orthorhombic V2ScNaO6 in Pmc2_1, No. 26 by r²SCAN => atomic volume 10.0 Å³ per atom
LiCaSb in P4/nmm by r²SCAN => density 3.73 g cm⁻³, decomposition energy (negative if stable) 22 meV/atom, cohesive energy per atom 3.16 eV per atom
orthorhombic TiCuO2 in Imma, No. 74 by r2SCAN+U => density 5.09 g cm⁻³, decomposition energy (negative if stable) 76 meV/atom, density of states at the Fermi energy 0.09 per eV per atom
monoclinic SnCo3Fe2 in C2/m, No. 12 by r²SCAN => formation energy 0.07 eV per atom
cubic InBiBa2O6 in Fm-3m, No. 225 by r²SCAN => shear modulus G 80 GPa, elastic modulus 200 GPa
trigonal Ge5OSe4 in P-3, No. 147 by r2SCAN+rVV10 => atomic volume 22.3 Å³ per atom
tetragonal AlIr3Mn4 in I-4m2, No. 119, (116) surface by r²SCAN => work function Φ 4.58 eV
orthorhombic Ni8CrV3 in Fmmm, No. 69 by GGA-PBEsol => bulk modulus B 244 GPa
CoInIrS4 in I-42d by r2SCAN+rVV10 (remark: the magnetic order is undecided) => maximum magnetic moment on an individual atom 2.31 μ_B, magnetization 0.07 T, FM stabilisation energy against the most favourable competing order -21 meV per magnetic atom
orthorhombic FeMn2Tc in Pmmm, No. 47 by r²SCAN => maximum magnetic moment on an individual atom 3.55 μ_B, magnetization 0.63 T, magnitude of the spin polarisation P at the Fermi energy 26 %
hexagonal TlFeO4C in P6_3, No. 173 by r2SCAN+U => formation energy -1.47 eV per atom
Rb2(NH2)Cl in P21/m by r2SCAN+rVV10 => density 3.15 g cm⁻³, decomposition energy (negative if stable) 4 meV/atom, cohesive energy per atom 3.12 eV per atom
Rh(NO3)3 in R-3c by HSE06 => computed direct gap E_g^dir 3.68 eV, density 2.41 g cm⁻³, decomposition energy (negative if stable) -34 meV/atom
cubic AlTiFe2 in Fm-3m, No. 225 by r²SCAN => maximum magnetic moment on an individual atom 0.79 μ_B, magnetization 0.23 T, magnitude of the spin polarisation P at the Fermi energy 93 %, FM stabilisation energy against the most favourable competing order 26 meV per magnetic atom [measured: AlTiFe2 (phase not stated): saturation moment per atom = 0.0275 μB (4.2 K)]
monoclinic Zr2InCd2Na5O10 in C2/m, No. 12 by HSE06 => computed direct gap E_g^dir 4.19 eV, density 5.21 g cm⁻³
orthorhombic CoRuO5B in C222_1, No. 20 by r2SCAN+U => maximum magnetic moment on an individual atom 2.68 μ_B, magnetization 0.00 T
triclinic TaSiO4 in P1, No. 1 by r²SCAN => computed VBM–CBM gap 1.21 eV
cubic InCo8Fe7 in Pm-3m, No. 221, double counting: fixed, bands: r2scan, kelvin: 600 by r2SCAN+DMFT at 600 K with a fixed double counting => minimum of the magnetic-ion character at the VBM and at the CBM (DMFT, 0 if gapless or if the gap is set by a wide band) 0.00 %, mean persistent Fe moment (DMFT) 2.45 μ_B
orthorhombic IrCr2Se5 in Pnma, No. 62 by r2SCAN+rVV10 => atomic volume 19.8 Å³ per atom
orthorhombic Ni2TcB2 in Pmmm, No. 47, (001) surface, non-spin-polarized by r²SCAN => specific surface energy 2.24 J m-2
cubic AlNbMn2 in Fm-3m, No. 225 by r²SCAN => magnetic moment 1.30 μ_B/atom
monoclinic Be2ZnSe3 in C2, No. 5 by r2SCAN+rVV10 => formation energy -0.89 eV per atom
triclinic KSiNH4F14 in P1, No. 1 by r²SCAN => magnetic moment 0.00 μ_B/atom
tetragonal AlPt2Li in I4/mmm, No. 139, (101) surface by r²SCAN => work function Φ 3.48 eV